Computed values

stannic sulfide, free-standing 2D crystal, in-plane ε_xx = ε_yy = +1.5%
functional: PET-MAD-S 1.6 (machine-learned potential)
lowest zone-center optical phonon frequency (negative if imaginary): 189.4 cm^-1